Computed values

1. trigonal Sc10Sn3Sb3 in P31m, In-on-Sb substitution, 1 in every 9 substituted: rev-vdW-DF2 density of states N(E) averaged over approximately EF ± 0.4 eV 0.848 states/eV per atom
2. monoclinic Ga5Al2P7 in Cm, neutral P antisite on the Al site (site 1 of 2), 42-site supercell: r2SCAN+D4 computed width of the largest electronic gap close to EF 1.018 eV, computed energy separation between the highest filled and lowest empty states 0.385 eV